Calculated properties

chromium(III) chloride, ultrathin sheet | SCAN | largest spin moment on one atom: 2.890 μB
TiMoTe4 in P-6m2 | rev-vdW-DF2 | volume: 26.1 Å³ per atom